According to r2SCAN+SOC, Pd$_2$Au$_2$Ag$_3$ [#12] has a volume per atom of 16.5 Å³/atom.
At the DFT-r2SCAN level, Cu2Sn3Pb [Pn-3m] shows a volume per atom of 22.9 Å³/atom.